Calculated properties

Compound & Symmetry & Case & Method & Remark & Result & experiment \\
\hline
RuB2 & Pmmn & neutral B-on-Ru antisite, 24-atom cell & GGA-PBEsol & - & DOS within ~0.4 eV of E$_F$ 0.239 states/eV per atom & - \\
purple plague (Al$_2$Au) & - & point defect Zn$_{\mathrm{Au}}$, substitution level 1/8 & GGA-PBEsol & - & DOS within ~0.4 eV of E$_F$ 0.272 states/eV per atom & - \\
FeB-type titanium monosilicide & No. 62 & - & LDA & - & DOS within ~0.4 eV of E$_F$ 0.391 states/eV per atom & - \\
Pd3Bi2Se2 & C2/m & - & RPBE & - & DOS within ~0.4 eV of E$_F$ 0.363 states/eV per atom & - \\
PtCuAl$_3$ & No. 156 & (0001) biaxial strain, ε$_∥$ = +2% & LDA & doubtful & DOS within ~0.4 eV of E$_F$ 0.236 states/eV per atom & - \\
half-Heusler MnPtSb & - & point defect V$_{\mathrm{Mn}}^{×}$, 24 atoms per supercell & GGA-PBE & - & DOS within ~0.4 eV of E$_F$ 0.430 states/eV per atom; spin polarisation of the electronic states near the Fermi level 28.02 %; total magnetization of the cell 26.86 Bohr magnetons; max. atomic spin moment m$_s$ 3.824 Bohr magnetons & - \\
Ti$_2$TaHfSi$_4$ & No. 47 & - & GGA-PBEsol & - & DOS within ~0.4 eV of E$_F$ 0.544 states/eV per atom & - \\
GaB2AsSb2 & P3m1 & Si substituting for B (next to 3 As and 1 Sb), 1 in 8 & GGA-PBEsol & - & DOS within ~0.4 eV of E$_F$ 0.179 states/eV per atom & - \\
Sc$_2$PCl$_3$ & No. 123 & point defect S$_{\mathrm{Cl}}$ (4-fold site), 16.7% S doping & r²SCAN & doubtful & DOS within ~0.4 eV of E$_F$ 0.304 states/eV per atom & - \\
IrCu & R-3m & neutral B interstitial, 32-atom cell & GGA-PBEsol & - & DOS within ~0.4 eV of E$_F$ 0.873 states/eV per atom & - \\
Co3NiSi8 & Pm-3m & - & LDA & - & DOS within ~0.4 eV of E$_F$ 0.270 states/eV per atom & - \\
Ti$_2$CSn MAX phase & No. 194 & - & r²SCAN & - & DOS within ~0.4 eV of E$_F$ 0.451 states/eV per atom & - \\
Pt$_{19}$AuHg$_4$P$_4$ & No. 139 & - & GGA-PBEsol & - & DOS within ~0.4 eV of E$_F$ 0.418 states/eV per atom & - \\
Pb$_2$CGe & No. 115 & - & WC & - & DOS within ~0.4 eV of E$_F$ 0.342 states/eV per atom & - \\
L12 FePd3 & Pm-3m & - & WC & - & DOS within ~0.4 eV of E$_F$ 1.009 states/eV per atom; spin polarisation of the electronic states near the Fermi level -43.98 %; max. atomic spin moment m$_s$ 3.385 Bohr magnetons & ordered moment 2.86 μB (Cu3Au type, for Fe) \\
ordered PtS$_{0.25}$Se$_{1.75}$ & No. 6 & - & r²SCAN & - & DOS within ~0.4 eV of E$_F$ 0.179 states/eV per atom & - \\